Crystal & Symmetry & Case & Functional & Result \\
\hline
KLiRh$_2$Pb$_5$ & I4/mcm, no. 140 & - & r²SCAN & enthalpy of formation -0.20 eV atom⁻¹ \\
PaCu$_2$As$_2$ & C2/m, no. 12 & - & r2SCAN+rVV10 & enthalpy of formation -0.58 eV atom⁻¹ \\
Pd$_2$Hg$_2$Al & Cmmm, no. 65 & - & r²SCAN & atomic volume 17.5 Å³/atom \\
LiZnSnSbO$_6$ & R3, no. 146 & - & r2SCAN+rVV10 & mass per unit volume 6.34 g/cm³; E$_{hull}$ (compound itself excluded from the hull) 25 meV atom⁻¹ \\
LiSm$_2$FeO$_6$ & P2$_1$/c, no. 14 & - & r2SCAN+U & enthalpy of formation -2.74 eV atom⁻¹ \\
Zr$_3$SnO$_7$ & Pmmn, no. 59 & - & r²SCAN & atomic volume 12.4 Å³/atom \\
Zr$_4$PbC$_3$Bi & P3m1, no. 156 & - & r2SCAN+rVV10 & net spin moment 0.00 μB/atom \\
CrB-type YGe & Cmcm & (010) surface & r²SCAN & ΔE$_{ads}$ of undissociated H$_2$ at the r²SCAN level -0.16 eV \\